DFT results

When C₄H₇I₂NS₂ (Cc, #9) (at p = 5 GPa) is calculated with LDA (remark: doubtful), the electron effective mass m* is 3.58 m_0.
When C₄Br₄S₃ (P1̄, #2) is calculated with LDA (remark: doubtful), the electron effective mass m* is 1.44 m_0.
We ran r²SCAN on AgCd₂GaS₄ (Pmn2₁, #31) (ε_biax = -4.5% in the (001) plane, all other strains zero) and found that its electron effective mass m* is 0.17 m_0.
When AgGa₂PSe₂ (I4̄m2, #119) is calculated with TASK, the electron effective mass m* is 0.15 m_0.